MS2 predicts that hcp Mg in P63/mmc (remark: the same as without the splitting, since it has no polar mode) has a highest vibrational frequency at Γ including longitudinal-transverse optical splitting of 238 1/cm.